First-principles data

Zn8Se7S (F-43m), Se on S's site by the study of a defect (r²SCAN, against HSE06's band edges) -> ΔH$_f$ of the defect at E$_F$ = E$_{VBM}$ + E$_g$/2 in its most favorable growth limit -0.13 eV, ΔH$_f$ of the defect at E$_F$ = E$_{VBM}$ + E$_g$/2 on its energetically preferred site, in its most favorable growth limit -0.13 eV
BaSr$_2$O$_3$ (P-3m1), rubidium-for-barium substitution by the study of a defect (r²SCAN, against HSE06's band edges, with one trapped carrier's self-interaction removed) -> ΔH$_f$ of the defect at E$_F$ = E$_{VBM}$ + E$_g$/2 in its most favorable growth limit -0.61 eV, ΔH$_f$ of the defect at E$_F$ = E$_{VBM}$ + E$_g$/2 on its energetically preferred site, in its most favorable growth limit -0.61 eV
CdInPSe (R3m), vanadium-for-indium substitution by the study of a defect (r²SCAN+rVV10, against HSE06's band edges) -> ΔH$_f$ of the defect at E$_F$ = E$_{VBM}$ + E$_g$/2 in its most favorable growth limit 1.51 eV
8H-SiC, cobalt-for-silicon substitution by the study of a defect (r²SCAN, against HSE06's band edges) -> ΔH$_f$ of the defect at E$_F$ = E$_{VBM}$ + E$_g$/2 in its most favorable growth limit 3.75 eV